Compound; Space group; System; Functional; Remark; Result
NbSeTe; -; 2D sheet; PBE+D3(BJ); -; DOS near EF (about ±0.2 eV) 1.035 states/eV per atom
Li₄Ag₂BiSb (lithium silver bismuth antimonide); P4̄m2, #115; 1/1 superlattice; r²SCAN; -; "volumetric mass density 6.366 g/cc; average nearest-neighbor distance 2.875 Å; a-axis length 4.725 Å; lattice parameter c 6.710 Å; average distance d_avg from Bi to the 8 nearest atoms 2.926 Å; average distance d_avg from Sb to the 8 nearest atoms 2.869 Å"
ordered Al₀.₅Ga₀.₅Sb; P3m1, #156; -; MACE-MPA-0 (machine-learned potential); -; cell volume per atom 30 Å³/atom
MnFeNi₂Ge₂ (manganese iron nickel germanide); P3̄m1, #164; 1/1 superlattice; revPBE; -; "DOS near EF (about ±0.4 eV) 0.740 states/eV per atom; spin polarisation near the Fermi level -35.56 %; max. atomic spin moment ms 3.143 μB"
ordered Sn₀.₅Ge₀.₅C; P6₃mc, #186; -; PBEsol+D3(BJ); -; orientationally averaged effective hole mass (harmonic average) 0.313 m0
Bi₂SeTe₂; -; 2D sheet, 2L, parallel, top-layer Te over bottom-layer Bi; HSEsol; doubtful; E_vac − E_CBM 5.3 eV
SnSeTe; -; sheet, two layers, parallel, Te over Sn; revPBE+D3(BJ); doubtful; workfunction 5.3 eV
PbSb₂Te₄; -; 2D sheet, double layer, interlayer rotation 180°, Te at the Sb top site; HSEsol; -; calculated min. direct gap 0.677 eV
Ti₂PI; P6̄m2, #187; -; LDA; -; DOS near EF (about ±0.4 eV) 0.712 states/eV per atom
ordered Zr₀.₅Ti₀.₅SiN₂O; P1, #1; 1/1 superlattice; WC; -; enthalpy of formation -1.9 eV atom⁻¹
ordered In₀.₅Ga₀.₅Se₀.₅Te₀.₅; -; 2D sheet, 2L, parallel, top-layer Te over bottom-layer In; PBE+D3(BJ); doubtful; VBM depth below vacuum 5.6 eV
SnS₂ (tin sulfide); -; 2D sheet, 2L, parallel, top-layer S over bottom-layer Sn; r2SCAN+D3(BJ); -; E_vac − E_CBM 5.3 eV
ordered CaTe₀.₅Se₀.₅; P4/nmm, #129; 2/2 superlattice; HSE06@PBE; -; calculated energy gap 2.5 eV
BiSbSe3; -; sheet; MS2; doubtful; E_vac − E_CBM 4.9 eV
ordered Hf₀.₂₅Zr₀.₂₅Ti₀.₅Si; Pm, #6; 1/1 superlattice; PBE; -; DOS near EF (about ±0.4 eV) 0.376 states/eV per atom
SnSSe; -; 2D sheet; LDA; doubtful; VBM depth below vacuum 6.2 eV